Simulation summary

[ωB97M-V/SMD//B3LYP-D4 with no outer waters] aqueous conversion of [Zr(P2O7)(H2O)6] (square antiprismatic, singlet, ligand bound by 2 phosphoryl O) to [Zr(HP2O7)(OH)(H2O)4] (pentagonal bipyramidal, singlet, ligand bound by 2 phosphoryl O, protonated at phosphoryl O), balanced by liquid water; ligand, in any protonation state: pyrophosphate (remark: not checked against measurements): standard-state Gibbs free energy change (25 °C) = -18.1 kJ/mol
[LC-ωPBE-D3(BJ)/SMD//B3LYP-D4 with no outer waters] aqueous conversion of [Ru(C2HO4)(H2O)5]⁺ (octahedral, singlet, ligand bound by 1 carboxyl O, protonated at carboxyl O) to [Ru(C2HO4)(H2O)4]⁺ (octahedral, singlet, ligand bound by 2 carboxyl O, protonated at carboxyl O), balanced by liquid water; ligand, in any protonation state: oxalate (remark: not checked against measurements): standard-state Gibbs free energy change (25 °C) = 0.9 kJ/mol